low-density non-crystalline InGaZnO4 (mass density 5.24 g/cm³), O atom (bonded to 1 In and 2 Ga; 3.72 Å from the defect) at interstitial H (charge -1; as a hydroxyl; nearest metals Zn at 2.5 Å, In at 2.5 Å, In at 2.6 Å, Zn at 2.6 Å and In at 3.6 Å) by LAK on r2SCAN geometries (remark: such values missed their lab check; a learned potential made the glass; metals trap two of the electrons, and in HSE06 such forms are almost never as stable as charge +1; includes a lasting rearrangement of the glass) -> ¹⁷O quadrupolar coupling constant C_Q -5.04 MHz
B2H6 adsorbed on the amorphous SiO2 surface carrying 4.1 OH per square nanometre, undissociated, 0.69 molecules/nm² by HSE06-D3//r2SCAN+rVV10 (remark: the same calculation in r2SCAN+rVV10 missed its lab check; one small patch, and a learned potential made the glass; the surface is metastable, as it has a lower form) -> energy of adsorption, negative when adsorption is favorable -0.45 eV